Crystal; System; Theory; Result
the third transition state in the aqueous cleavage of the Ga-As bond of Ga(OH)2(H2O)-AsH2 (a cluster model of GaAs) by HF; "6 further explicit waters, etchant at 1 mol/L, a path on which the metal first binds the new group; at this point: Ga-As breaks"; ωB97M-V/SMD//B3LYP-D4; "Wiberg bond order (WBO) of the gallium–arsenic bond to the leaving group 0.29; IAO net charge q(Ga) of the central atom 1.30 e; IAO atomic charge on the departing As atom 0.23 e"
the second intermediate in the aqueous cleavage of the Ga-As bond of Ga(OH)2(H2O)-AsH2 (a cluster model of GaAs) by HF; "no further explicit waters, etchant at 1 mol/L, a path on which the metal first binds the new group; at this point: with the bond whole and a new group other than water on the metal"; ωB97M-V/SMD//B3LYP-D4; "Wiberg bond order (WBO) of the gallium–arsenic bond to the leaving group 0.69; IAO net charge q(Ga) of the central atom 1.25 e; IAO atomic charge on the departing As atom 0.39 e; Wiberg bond index (WBI) for the new Ga-F bond 0.55"